DFT results

Within hybrid DFT (HSE06), Zn4SnSiGe2P8 (Cm) (remark: doubtful: it includes the strain energy of another functional's geometry) is found to have a ΔH_mix relative to Zn₂SiGeP₄ (Pm) and Zn₂SnGeP₄ (Pm) of 2.522 meV/atom.